Calculated properties

| Compound | Symmetry | System | Method | Remark | Result |
|---|---|---|---|---|---|
| C49 ZrSi$_{2}$ | - | (100) face, 3.7 Å film | HSE12s | doubtful: it includes the strain energy of another functional's geometry | E$_{surf}$ 2.11 J m-2 |
| SnGeSi3 | R-3m | Mg substituting for Sn, 1 in 6 | optPBE-vdW | doubtful: it includes the strain energy of another functional's geometry | substitution energy E$_{sub}$ 0.88 eV |
| CsK$_{11}$Ga$_{12}$H$_{12}$ | C2/m, no. 12 | middle pair | HISS | doubtful: it includes the strain energy of another functional's geometry | pair binding energy (negative = bound) -0.019 eV |
| TaRu$_{3}$B | Pm$\bar{3}$m, no. 221 | neutral Ta self-interstitial, 40-atom cell | r²SCAN+SOC | - | density of electronic states g(E) within roughly 0.4 eV on either side of the Fermi level 0.352 states/eV per atom |